A vanadium atom occupying a titanium lattice site in tetragonal strontium titanium oxide in I4/mcm (charge -1, spin 1, about C1 symmetry, nucleus: Ti with 6 O at 1.85 to 2.04 Å, 3.87 Å from the atom with the most spin) was studied in DD-PBE0 on HSE06 geometries (remark: hardly checked against measurements for such a metal; some of the distortion may be the host's own), where its isotropic part of the ⁴⁷Ti hyperfine tensor equals 1.40 MHz and its axial component of the ⁴⁷Ti hyperfine tensor, (A∥ − a_iso)/2 equals -0.15 MHz.
Within ωB97M-V/C-PCM//B3LYP-D4, Ge-N bond breaking by aqueous HF etchant on surface-oxidized Ge nitride (surface cluster model GeF3-NHGe(OH)3) (plus 3 explicit H2O, etchant conc. 1 M, proceeding associatively) (remark: this method missed its lab check) is found to have an overall free-energy barrier ΔG‡ (25 °C, largest climb from the reactants or any earlier minimum, even an off-pathway one) of 50.3 kJ mol⁻¹ and a log10 k (Eyring, per bond, k in s⁻¹, 25 °C, 1 M etchant) of 4.0.
An ordered monolayer of the amine C12H27N (R-NH2 → RNH2*, R = dodecyl) on bare (111)-oriented silver surface was studied in r²SCAN+rVV10 on rev-vdW-DF2 geometries (remark: not checked against measurements; a small difference, which magnifies errors; at one density or more, not every molecule is bonded to the surface), where its incremental reaction energy per added molecule (4.63 → 5.56 nm⁻², negative if exothermic) equals -2.1 eV.
C-doped AlSb (F-43m, 2.7×10²⁰ cm⁻³, 1.56% of Sb sites substituted) (neutral dopant repeated periodically, cell clamped at the dopant-free r2SCAN+rVV10 lattice, SO coupling ignored) was studied in LAK on r²SCAN geometries (remark: not checked against measurements), where its depth of the Fermi level below the VBM (pristine host, same hole density, compensating jellium) equals 0.115 eV.
Within r2SCAN meta-GGA, an O atom (bonded to 4 Zn; to 3 Zn without the defect; 3.85 Å from the defect) at interstitial H (charge -1; as a hydroxyl; nearest metals Ga at 2.3 Å, Ga at 2.5 Å, Ga at 2.5 Å, Zn at 3.0 Å and Zn at 3.5 Å) in amorphous GaZnO_x (Ga/Zn = 1/2) (remark: not checked against measurements; a learned potential made the glass; metals trap two of the electrons, and in HSE06 such forms are almost never as stable as charge +1; without the cell's charged background, about 0.2 eV higher per unit of positive charge; with the core hole its sign may differ) is found to have an O 1s XPS binding energy shift (initial-state approximation) referenced to the mean of all O sites in the defect-free film of -0.54 eV and an O 1s binding energy shift in the initial-state approximation, relative to the same atom without the defect of 0.15 eV.
an excess sulfur atom in a-Ti35Al15N50 (in one cell, at the highest saddle of the easiest endless path, with nearby atoms Ti 2.33, Ti 2.41, Ti 2.43, Ti 2.60, N 2.61, N 2.66, Ti 2.96 Å away, without zero-point energy) was studied in r2SCAN meta-GGA (remark: not checked against measurements; a site's energy may be too low, if the glass itself settled; the glass itself settled at a saddle, which makes this unsure; a most stable site has a host atom moved to another place, and a lower one may have been missed; for H in metallic glasses such barriers are mostly above the measured ones; a learned potential made the glass), where its Ea,diff equals 4.90 eV.
The reaction Si-O + H2O → Si-OH + H-O of one molecule with one Si-O bond in amorphous TiSi2O6 network (attack at Si 4-fold coordinated by O, leaving O linked to 1 Si and 1 Ti with a 140° bond angle, one 1.64 Å bond chosen for low product energy) was studied in transition-state theory on r²SCAN+rVV10 (remark: not checked against measurements; a learned potential made the glass; other bonds change too; includes the molecule's move from another atom, where it may react more easily; no tunnelling or back reaction), where its log₁₀ A (pre-exponential factor A in s⁻¹, with zero-point correction, 25 °C) equals 13.7, its log₁₀ A (pre-exponential factor A in s⁻¹, with zero-point correction, 400 °C) equals 13.3 and its log₁₀ A (pre-exponential factor A in s⁻¹, with zero-point correction, 900 °C) equals 13.2.
A Ta_Zr-V_O pair in monoclinic zirconium oxide in P2_1/c (charge -3, on the O site with 3 Zr at 2.05 to 2.16 Å, atom: Zr with 6 O at 2.14 to 2.53 Å and 1 Ta at 2.77 Å, 1.9 Å from the defect) was studied in PBEsol ΔSCF on r²SCAN geometries (remark: such values missed their lab check, which had only other elements; less sure, as charge may have moved towards the hole), where its EB(Zr 3d) − EB(Zr 3d, perfect crystal) equals -2.83 eV.
polar orthorhombic (Pca21) ZrO2 with Zn on 3.12% of the cation sites and compensating vacancies on 1.56% of the O sites ((001) thin film, in-plane biaxial strain +2%, one Zr31ZnO63 quasirandom supercell, homogeneous ferroelectric switching with the path passing through the tetragonal polymorph) was studied in HSE06 on r²SCAN+rVV10 geometries (remark: not checked against measurements; the path passes a structure below both polar states; the tetragonal structure is no minimum here, so the path may pass by others), where its energy barrier for polarization reversal equals 30.4 meV per formula unit.
Within DFT (PBEsol), ordered Sc-for-Ru substitution (1 per 16 Ru sites) in elemental ruthenium in P6_3/mmc (Ru15Sc (P-6m2), uncharged cell) is found to have an average lattice parameter a referred to the host unit cell of 2.704 Å and a c_avg (host-cell basis) of 4.297 Å.
CH3CH2OH* + Br* → CH3CH2O* + HBr* over Mo(110) at an Br precoverage of 5.3 per nm² (surface cell area 1.12 nm²) was studied in rev-vdW-DF2 (remark: this method missed its lab check on clean surfaces' barriers; the layer rearranges into a higher form than its reference, and a lower one may exist), where its activation energy Ea (reference: reactants adsorbed separately) equals 1.12 eV, its reverse barrier referenced to the products adsorbed separately equals 0.31 eV and its ΔΔE_TS (covered − clean, each vs. gas phase) equals 0.60 eV.
Within transition-state theory on rev-vdW-DF2//r²SCAN+rVV10, the reaction H* + H* → H2(g) (recombinative desorption) at two top atoms that face each other across a trough (In-H and P-H) on otherwise bare InP(110) (1.47 nm² surface cell) (remark: r2SCAN+rVV10 missed its lab check on barriers) is found to have a log k (base 10, s⁻¹), 400 °C of 8.6, a log k (base 10, s⁻¹), 550 °C of 9.4 and a log k (base 10, s⁻¹), 700 °C of 9.9.
Fe_i in c-boron nitride (charge state +1, 1 unpaired electron) was studied in r2SCAN meta-GGA (remark: rough, as an atom is too loosely held to be harmonic), where its Fe self-force constant along the softest principal axis equals 42.6 eV/Å², its on-site force constant of Fe along the intermediate principal axis equals 49.9 eV/Å² and its maximum principal value of the onsite force-constant tensor Φii of the iron atom equals 53.6 eV/Å².
Within rev-vdW-DF2, the reaction Co(Me-amd)2* → Co(CH3NC(CH2)NCH3)(Me-amd)* + H* on Si-terminated CoSi2(111) precovered with 6.1 I per nm² (1.49 nm² cell, Me-amd: N,N'-dimethylacetamidinate) (remark: this method missed its lab check on clean surfaces' barriers; the surface itself rearranges; the search may have missed a lower arrangement of the layer) is found to have a transition-state energy relative to the gas-phase reactant of 0.89 eV.
A La_Hf-V_O pair in hafnium(IV) silicate in I4_1/amd (charge 0, spin 1/2, about Cs symmetry, nucleus: Si with 3 O at 1.61 to 1.62 Å, with the most spin) was studied in PBEsol on HSE06 geometries (remark: this charge is never the stable one), where its atomic spin population (Voronoi partitioning) equals 0.515 electrons.
Within LAK on r²SCAN geometries, an O atom (bonded to 1 In and 3 Zn; 3.35 Å from the defect) at an O vacancy with one H 2.4 Å away (charge -1; as H on metal; the missing O was bonded to 1 In, 1 Ga and 2 Zn; the metals nearest to the vacant site are Zn at 1.5 Å, Zn at 1.6 Å, In at 2.0 Å, Ga at 3.0 Å and Ga at 3.6 Å) in amorphous In-Ga-Zn-O (In:Ga:Zn = 1:1:2) (remark: such values missed their lab check; a learned potential made the glass; it may ionize in a larger cell; metals trap two of the electrons, and in HSE06 such forms are almost never as stable as charge +1; includes a lasting rearrangement of the glass) is found to have a C_Q (e²qQ/h) of ¹⁷O of 1.66 MHz.
A Ga_As-H_i pair in zinc-blende gallium monoarsenide in F-43m (net spin moment: 0 μB for charge +1, 1 μB for charge 0) was studied in DD-r²SCAN + one-dimensional multiphonon theory with HSE06 coupling (remark: the spin is unsure; from an extrapolated curve; other routes probably dominate; depends on where the coupling is taken; such values missed their lab check badly, and real capture can be far faster), where its direct non-radiative multiphonon capture cross-section for electrons at room temperature, defect initially in charge state +1 equals 1.7e-21 cm².
gas-phase ligand exchange between WBr5 and SiH(CH3)3 to form WHBr4 and SiBr(CH3)3 was studied in ωB97X-D3(BJ), where its length of the reacting W–Br bond in the first reactant equals 2.39 Å, its MBO of the reacting W–Br bond in reactant 1 equals 1.20, its net charge on the W atom in reactant 1 by Hirshfeld partitioning equals 0.39 e, its length of the reacting Si–H bond in the second reactant equals 1.49 Å, its Mayer bond order (MBO) of the reactive Si–H bond in the second reactant equals 0.94 and its silicon partial charge in reactant 2 (Hirshfeld scheme) equals 0.36 e.
Within r²SCAN ΔSCF on r²SCAN+rVV10 geometries, a surface Ti atom (bonded to 5 O, and to N of the adsorbate; 1.6 Å below the adsorbate-free surface's top heavy atom) beside intact adsorbed benzotriazole on hydroxylated anatase TiO2(001), with 4.7 terminal OH per nm² (coverage 0.78 per nm²) (remark: its lab check passed, but had no case like this; the real surface's full reconstruction is left out; less sure for a transition metal in a compound) is found to have a binding energy offset of the titanium 2p3/2 photoemission peak from the substrate's own peak of -0.03 eV, a Ti 2p3/2 XPS shift due to initial-state effects, measured from the substrate's own peak of -0.14 eV and a Ti 2p3/2 final-state shift vs. the substrate line of 0.11 eV.
An O_N-Y_Al pair in wurtzite aluminium nitride in P6_3mc (charge -1, atom: O with 3 Al at 1.76 to 1.93 Å and 1 Y at 2.18 Å, part of the defect) was studied in HSE06 ΔSCF on r²SCAN geometries (remark: such values missed their lab check), where its O 1s XPS chemical shift vs. O on the N site (q = +1) equals -3.11 eV.
The recoil ejection of Si(OH) from the surface of reconstructed variant of OH-bearing amorphous SiO2 (COM kick to Si(OH) along the outward normal, E_recoil = 25.65 eV, 3 Si-O bonds to slab, group's Si at depth 1.69 Å from topmost atom, A_cell = 1.45 nm², T = 0 K, one run) was studied in r²SCAN molecular dynamics (remark: a learned potential made the glass), where its maximum substrate atom displacement at the moment of Si(OH) escape equals 1.41 Å.
The 14 Zn atoms in amorphous In-Ga-Zn-O (In:Ga:Zn = 3:1:1) (quenched sample no. 7, free of defects) was studied in r2SCAN meta-GGA (remark: not checked against measurements; a learned potential made the glass), where its initial-state σ(ΔEB) of Zn 1s across atoms equals 0.33 eV, its lowest initial-state Zn 1s core-level shift (CLS) with respect to the mean binding energy equals -0.48 eV and its largest positive deviation of the initial-state Zn 1s core-electron binding energy (CEBE) from its mean over the atoms equals 0.53 eV.
Within B2GP-PLYP-D3(BJ)//ωB97X-D3(BJ), the gas-phase dissociative electron attachment e⁻ + BMe2(NiPr2) → BMe2 + NiPr2⁻ (remark: not checked against measurements) is found to have a 0 K thermochemical limit for the reaction of 4.32 eV.
The band of the antisymmetric C-H stretch of CH3 bonded to Si (the lower in wavenumber of 2 such; 4 modes per cell) at the reacting site after the step SiMe3(NMe2) → SiMe3* + NMe2* on bare Al(111) (1.1 nm² cell) was studied in DFT (PBEsol) (remark: not checked against measurements; the product may have lower forms), where its infrared intensity per cell for polarization perpendicular to the surface equals 11 km/mol.
A W_Hf-H_i pair in m-hafnium dioxide (N↑ − N↓ equivalent to 1 μB at q = +2 and 2 μB at q = +1, higher-lying local minimum at q = +1) was studied in HSE06 hybrid DFT (remark: the pair isn't bound at some charges; the host also self-traps holes; such values missed their lab check), where its emission FWHM at 0 K for hole capture in charge state +1 equals 0.54 eV.
Within binary-encounter-Bethe (BEB) theory on G0W0 levels//ωB97X-D3(BJ), gaseous SiCl3(NH3) (name: amminetrichlorosilicon) (remark: not checked against measurements) is found to have an electron-impact TICS at 70 eV of 17.3 Å², an electron-impact TICS at 100 eV of 16.4 Å², an electron-impact TICS at 200 eV of 12.5 Å², an electron-impact TICS at 500 eV of 7.13 Å² and an electron-impact TICS at 1000 eV of 4.26 Å².
An isolated [111] nanowire with a diameter of 1.97 nm, made of elemental tantalum in Im-3m (48 atoms/cell, 300 K, I ∥ wire axis) was studied in PBEsol on rescaled r²SCAN geometries (remark: not checked against measurements; the k-mesh may miscount a channel), where its conductance in the ballistic limit equals 27.4 G₀, its ballistic electrical conductance divided by cross-section area equals 0.712 ×10¹⁵ S/m², its ballistic conductance per unit area normalised by its bulk value equals 0.395 and its ratio of electrical conductivity to that of the bulk for a common constant relaxation time equals 0.183.
An In atom (neighbours O at 2.09, 2.15, 2.16, 2.23 and 2.27 Å; nearest metal Ga at 3.12 Å; 3.55 Å from the defect) at an O vacancy (charge +2; the missing O was bonded to 2 In and 1 Ga; nearest metals Ga at 2.0 Å, In at 2.2 Å, In at 2.6 Å, In at 3.0 Å and Ga at 3.4 Å) in amorphous InGaO_x (In/Ga = 2/1) was studied in r2SCAN meta-GGA (remark: such values missed their lab check, which had only other elements; a learned potential made the glass), where its quadrupole coupling constant C_Q of ¹¹⁵In equals -224 MHz and its EFG asymmetry parameter η equals 0.67.
thermal (non-plasma) ABC-type ALD of Ni onto Ni(111) with sequential Ni(iPr-dad)2, NH3 and H2 exposures in that order (doses: 10 Pa for 2 s then 100 Pa for 10 s then 100 Pa for 10 s, with 5 s purges, iPr-dad: 1,4-diisopropyl-1,4-diazabutadiene) was studied in a mean-field microkinetic model on rev-vdW-DF2 (worse than guessing on published processes) (remark: this model missed its lab check; the model has no sink for the precursor's carbon, so any that stays limits growth; self-limited growth, with solid C favoured), where its net Ni gain per ALD cycle at a substrate temperature of 200 °C equals 0.20 atoms/nm².
Within r2SCAN meta-GGA, F_i diffusion in Ta5N6 in P6_3/mcm (remark: not checked against measurements; the real crystal is probably full of vacancies, unlike this ideal one) is found to have a 3D migration energy barrier Em without zero-point correction of 3.42 eV and a ZPE-corrected migration barrier for 3D diffusion of 3.43 eV.
Within HSE06 on r²SCAN geometries, an O atom (bonded to 2 Ga and 1 Zn; 3.01 Å from the defect) at an O vacancy (charge +2; the missing O was bonded to 1 In, 1 Ga and 2 Zn; nearest metals In at 2.2 Å, Zn at 2.3 Å, Ga at 2.5 Å, Zn at 2.6 Å and In at 3.6 Å) in amorphous In-Ga-Zn-O (In:Ga:Zn = 3:2:1) (remark: such values missed their lab check; a learned potential made the glass; includes a lasting rearrangement of the glass) is found to have a C_Q (e²qQ/h) of ¹⁷O of 6.31 MHz.
one monolayer of SnGeS2 in the SnS structure type, oriented with Ge,S above and Sn,S below (structure relaxed starting from a polar configuration) was studied in r²SCAN+rVV10 (remark: not checked against measurements), where its armchair lattice constant equals 4.519 Å, its zigzag-direction cell parameter equals 3.731 Å, its thickness t between the top and bottom planes of atoms equals 2.79 Å, its in-plane polar displacement of the cations along the armchair (AC) direction equals 0.582 Å, its in-plane P_2D equals 457 pC/m and its electrostatic potential offset of the upper vacuum from the lower vacuum equals -0.442 V.